Computed values

compound, system, theory, remark, ΔEB(Ru 3d5/2) relative to the substrate line [eV]
bare RuAl(110), "surface Ru atom (bonded to 6 Al and 4 Ru, and to Br of the adsorbate; 0.1 Å above the adsorbate-free surface's top heavy atom; one of 4 alike) beside intact adsorbed TiBr4, coverage 1.00 per nm²", PBEsol ΔSCF on r2SCAN+rVV10 geometries, "its lab check passed, but had no case like this; partly dissociated, with a bond stretched by over 18%; at best metastable, as a reacted form is lower", -0.02